Computed values

* a bilayer of MoSiGeN4 (N-Ge-N-Mo-N-Si-N from the bottom) on WSi2N4 in AbBcBbA BaAcAaB stacking, sites lettered from the bottom, anions in capitals, strained to a common lattice: optB86b-vdW (remark: not checked against measurements) interlayer spacing between the facing atomic planes 2.845 Å, electrostatic potential step (vacuum above minus below) 629.0 mV, interlayer shear mode of rigid layers 20.7 cm-1, interlayer breathing mode of rigid layers 30.2 cm-1
* uncovered (100) face of copper, surface Cu atom (bonded to 8 Cu, and to O of the adsorbate; level with the adsorbate-free surface's top heavy atom; one of 6 alike) beside reacted H2O2 (split into 2 × OH (on Cu)), coverage 0.99 per nm²: PBEsol ΔSCF on r2SCAN+rVV10 geometries (remark: other products may be lower) core-level Cu 2p3/2 binding energy (from the Fermi level, calibrated to one measured line) 932.37 eV, core-level Cu 2p3/2 binding-energy shift (relative to the substrate's own line) -0.44 eV
* alpha-quartz silica (space group P3221, #154), complex formed by O-site N and the Na interstitial, in its lowest form at each charge: DD-r2SCAN (remark: not checked against measurements) relaxation volume (charge 0) 22.4 Å³, slope of the formation energy with tensile biaxial strain in the (001) plane (charge 0) -121 meV/%, slope of the formation energy with tensile strain under uniaxial stress along [100] (charge 0, minimum over orientations) -87 meV/%, slope of the formation energy with tensile strain under uniaxial stress along [100] (charge 0, maximum over orientations) -4 meV/%
* reaction intermediate of Ni(CH3)Cl + Al(CH3)3 → Ni(CH3)2 + Al(CH3)2Cl (ligand exchange, gas phase), triplet, with both the old and the new bonds: PW6B95-D3(BJ)//ωB97X-D3(BJ) (remark: not checked against measurements) enthalpy at 298 K relative to the separated reactants -131.3 kJ/mol
* inward diffusion of F at the Sc-terminated ScSi(010) surface, axes c < a < b, the most weakly bound atom of an adsorbed layer of 10.3 F atoms/nm² (6 per cell), with the others left on the surface, from its most stable site on the surface to that up to 2.15 Å deep: BEEF-vdW + harmonic transition-state theory on rescaled rev-vdW-DF2 geometries and vibrations (remark: not checked against measurements; rough, as the saddle is mainly a motion of other atoms; the saddle leads to a state with another adatom moved) log10 of the rate constant in s⁻¹ (200 °C) 1.7, log10 of the rate constant in s⁻¹ (300 °C) 3.7, log10 of the rate constant in s⁻¹ (400 °C) 5.0
* In diffusion along the Σ7 (21-30)[0001] symmetric tilt grain boundary in hcp Ru: DFT-PBEsol (remark: the same calculation in r2SCAN missed its lab check; may depend on the cell's width) migration barrier of the pair of substitutional In and a vacancy on Ru sites (along [4-510]) 3.78 eV, migration barrier of the In interstitial or interstitialcy (along [4-510]) 4.45 eV
* amorphous Ta2O5 with 4.7 OH per nm², surface Ta atom (bonded to 5 O, and to N of the adsorbate; 3.7 Å below the adsorbate-free surface's top heavy atom) beside intact adsorbed pyridine, coverage 0.79 per nm²: r2SCAN ΔSCF on r2SCAN+rVV10 geometries (remark: its lab check passed, but had no case like this; one small patch, and a learned potential made the glass; the surface is metastable, as it has a lower form; less sure for a transition metal in a compound) core-level Ta 4f7/2 binding-energy shift (relative to the substrate's own line) -0.28 eV, initial-state part of the Ta 4f7/2 shift (relative to the substrate's own line) -0.22 eV, final-state (screening) part of the Ta 4f7/2 shift (relative to the substrate's own line) -0.06 eV
* Si(100)-(2×1), with one NH2 and one H on each dimer, and every NH2 on the same side of the row, Zr atom (bonded to 4 N, and to N of the surface) of intact adsorbed Zr(NMe2)4, coverage 0.85 per nm²: r2SCAN ΔSCF on r2SCAN+rVV10 geometries (remark: its lab check passed, but had no case like this; its calibration, in a metal, may not carry over; less sure for a transition metal in a compound) core-level Zr 3d5/2 binding energy (from the vacuum level of the adsorbate-free surface, calibrated to one measured line) 184.24 eV
* bond cleavage in (CH3)2NNH2* to yield CH3N(CH2)NH2* and H* on Mo(110) with an acetylacetonate adlayer of 2.3 ligands nm⁻², 1.75 nm² cell, acac: acetylacetonate: rev-vdW-DF2 (remark: this method missed its lab check on clean surfaces' barriers; the layer has a lower arrangement that the search missed; any barrier to entering the layer is left out) energy of the transition state relative to the gas-phase reactant -0.72 eV
* aqueous conversion of [Mn(C6H4O2)(OH)(H2O)2]⁻ (distorted trigonal bipyramidal, sextet, ligand bound by 2 phenolic O) to [Mn(C6H5O2)(OH)2(H2O)]⁻ (tetrahedral, sextet, ligand bound by 1 phenolic O, protonated at phenolic O), balanced by liquid water; ligand, in any protonation state: catecholate: PBE0-D3(BJ)/SMD//B3LYP-D4 with no outer waters (remark: not checked against measurements) standard Gibbs energy change at 25 °C 18.4 kJ/mol
* amorphous InGaZnO_x (In/Ga/Zn molar ratio 1/3/6), O atom (bonded to 1 Ga and 3 Zn; 2.58 Å from the defect) at interstitial H (charge -1; as H on metal; nearest metals Zn at 1.7 Å, Zn at 1.9 Å, Zn at 2.0 Å, Zn at 3.1 Å and Zn at 3.4 Å): HSE06 on r2SCAN geometries (remark: such values missed their lab check; a learned potential made the glass; usually not the lowest form at this charge; includes a lasting rearrangement of the glass) quadrupole coupling C_Q of ¹⁷O 3.30 MHz
* a-Si4O5N2, reaction Si-N + HCl → Si-Cl + H-N of one molecule with one Si-N bond, at one 1.73 Å bond picked as typical, with the attacked Si bonded to 2 O and 2 N, and the leaving N to 3 Si at angles of 123° and 125° to the bond: r2SCAN on r2SCAN+rVV10 geometries (remark: the same calculation in r2SCAN+rVV10 missed its lab check on reaction energies; a learned potential made the glass; the attacked bond doesn't fully break) reaction energy (from the free gas and the empty glass, negative if favourable) 0.66 eV
* second transition state in the aqueous cleavage of the Si-As bond of SiH2(OH)-AsH2 (a cluster model of arsenic-doped silicon) by F⁻ with NH4⁺, 3 further explicit waters, etchant at 1 mol/L, its parts already together, associative path; at this point: Si-As breaks: ωB97M-V/SMD//B3LYP-D4 Si-As Wiberg bond order (bond to the leaving group) 0.28, intrinsic atomic orbital charge on the central Si 1.34 e, intrinsic atomic orbital charge on the leaving As -0.57 e
* oxygen vacancy near the a-La2O3/a-HfO2 interface, 5.7 Å into the amorphous La2O3 from interface 1, at a site bonded to 4 La: DFT-r2SCAN (remark: one site in one model; shallow levels aren't counted; the defect moves or rebonds away from this site; a charge that is stable in HSE06 wasn't tried in r2SCAN; a lower structure may be missing) stable charge with the Fermi level at the VBM of amorphous La2O3 2 e, stable charge with the Fermi level at the CBM of amorphous La2O3 0.00 e
* β-silicon nitride, complex formed by Si-site C and Si-site Ti, net spin 1 μB at charge -1 and 0 μB at charge -2, in a metastable form at charge -1: HISS (remark: the spin is unsure; a lower electronic state was found; the carrier changes its orbital on the way; one vibration describes it poorly; such barriers missed their lab check, and real ones can be far lower) Marcus capture barrier (electron capture at charge -1) 0.03 eV, Marcus capture barrier (hole capture at charge -2) 0.60 eV
* dissociation of adsorbed Al(CH3)2Cl into adsorbed Al(CH3)2 and Cl on Al/Ir-terminated IrAl(110) with 9.8 preadsorbed F atoms per nm², 1.02 nm² cell: r2SCAN+rVV10//rev-vdW-DF2 (remark: the same calculation in rev-vdW-DF2 missed its lab check on clean surfaces' barriers; the layer has a lower arrangement that the search missed; the saddle has no imaginary mode on a rigid slab; the surface itself rearranges; the layer rearranges into a higher form than its reference, and a lower one may exist; the search may have missed a lower arrangement of the layer; may include a further rebuilding of the surface) energy of the transition state relative to the gas-phase reactant -2.98 eV
* the gas-phase ion-pair formation e⁻ + Sc(NEtMe)2(OH) → Sc(NEtMe)2⁺ (rearranged) + OH⁻ + e⁻: PBE0-D3(BJ)//ωB97X-D3(BJ) (remark: not checked against measurements) thermochemical threshold energy at 0 K 8.60 eV
* amorphous InGaZnO_x (In/Ga/Zn molar ratio 1/2/1), Ga atom (bonded to 5 O at 1.85 to 2.05 Å), defect-free, quenched sample 5: DFT-r2SCAN (remark: such values missed their lab check; a learned potential made the glass) quadrupole coupling C_Q of ⁷¹Ga -21.3 MHz, field-gradient asymmetry η 0.44
* the reaction N2H4* → NH2NH* + H* on Ir(111) precovered with 1.9 (Cp) per nm², 1.61 nm² cell: r2SCAN+rVV10//rev-vdW-DF2 (remark: not checked against measurements; the layer has a lower arrangement that the search missed) reaction energy (each species adsorbed separately) -0.36 eV
* hafnon (hafnium silicate), complex formed by Si-site B and O-site N, in its lowest form at each charge: DFT-HSE06 (remark: the pair may not be bound; not checked against measurements) lowest principal value of the elastic dipole (positive if it expands the crystal) (charge -2, Fermi level at the valence band top) -3.9 eV, middle principal value of the elastic dipole (positive if it expands the crystal) (charge -2, Fermi level at the valence band top) -2.8 eV, highest principal value of the elastic dipole (positive if it expands the crystal) (charge -2, Fermi level at the valence band top) -1.6 eV
* homogeneous gas-phase protolytic reaction between Ga(CH3O)2(CH3) and CH3OH producing Ga(CH3O)3 and CH4: PBE0-D3(BJ)//ωB97X-D3(BJ) reaction enthalpy at 298 K -45.7 kJ/mol
* 4H-SiC (space group P63mc), As on Si's site next to Mg on Si's site, 4H polytype, charge 0, spin 1/2, on the quasi-cubic site of Si and the quasi-cubic site of Si, about C1 symmetry, nucleus: As with 4 C at 1.86 to 1.93 Å, part of the defect, 5.01 Å from the atom with the most spin: DD-PBE0 on HSE06 geometries quadrupole coupling eQVzz/h of ⁷⁵As -39.7 MHz, net spin on the atom (in its Voronoi cell) 0.002 electrons
* the reaction Ni(dmap)2* → Ni(CH3N(CH3)CH2C(CH3)O)(dmap)* + H* on Al-terminated NiAl(100), dmap: 1-dimethylamino-2-propoxide: rev-vdW-DF2 (remark: this method puts whole depositions too far uphill; a bond is so stretched that an adsorbate may be little more than its pieces; close to its periodic image, so may depend on the cell's size) reaction energy (each species adsorbed separately) 0.04 eV
* Ga-Zn-O in the amorphous phase (Ga:Zn at. ratio 1:1), O atom (bonded to 1 Ga and 2 Zn; 2.89 Å from the defect) at an O vacancy (charge 0; the missing O was bonded to 2 Ga and 1 Zn; nearest metals Ga at 1.5 Å, Ga at 1.6 Å, Zn at 2.3 Å, Zn at 3.3 Å and Ga at 3.6 Å): DFT-r2SCAN (remark: not checked against measurements; a learned potential made the glass; with the core hole its sign may differ) initial-state O 1s binding-energy shift (relative to its element's mean in the defect-free film) -0.12 eV, initial-state O 1s binding-energy shift (relative to the same atom without the defect) -0.03 eV